Computed values

According to DFT-r2SCAN, Fr2NaAsBr6 [Fm-3m] has a directional harmonic mean hole mass ⟨1/mh*⟩⁻¹ of 1.833 m_e.

According to DFT-r2SCAN, a neutral silicon vacancy (V_Si) (next to 1 Mo, 2 Nb, 5 Si and 2 W) in NbWMo2Si8 [I4/mmm] (24-atom supercell) has a density of states within about 0.4 eV of the Fermi energy of 0.374 states/eV per atom.

According to HISS, a two-dimensional (2D) nanosheet of Li2PdI6 has a theoretical widest gap in the density of states around EF of 1.659 eV and a theoretical ε(lowest unoccupied) − ε(highest occupied) of 1.659 eV.

At the DFT-PBEsol level, Zr5Te4 [I4/m] shows an E_form of -0.92 eV/atom.

According to SOGGA11, MgRh2PtB [P4/mmm] has a density of states within about 0.4 eV of the Fermi energy of 0.638 states/eV per atom.

According to DFT-PBEsol, Fe6GeSi [P4/mmm] has an a of 3.560 Å and a c-axis length of 7.097 Å.

At the DFT-PBEsol level, bismuth incorporated on the magnesium sublattice (Bi_Mg) in MgCd2HgS4 [Pm] (1-in-4 replacement) shows a ΔE_sub of 3.61 eV.

At the HSE12s level, the (111) surface of tungsten dioxide [Fm-3m] (14.1 Å thick film) shows a density of states within about 0.2 eV of the Fermi energy of 1.168 states/eV per atom.

At the DFT-PBEsol level, Mg4RhNi [P4/mmm] shows an arithmetic mean of the Voigt and Reuss shear moduli of 43.18 GPa, an isotropic Young's modulus in the Voigt–Reuss–Hill (VRH) scheme of 106.2 GPa, a stiffness matrix element C11 of 130.7 GPa, a stiffness matrix element C12 of 53.99 GPa, a stiffness matrix element C13 of 48.37 GPa and a stiffness matrix element C33 of 66.51 GPa.

At the B3LYP level, Bi2Sb2SeTe5 [P2/m] shows a median optical excitation energy of 2.664 eV.

At the DFT-r2SCAN level, the (100) surface of Zr3FeCu [C2/m] (3.9 Å thick film) shows a surface energy of 1.83 J/m^2.

At the WC level, Hg2MgZnSe4 [I-4] shows an E_form of -0.59 eV/atom.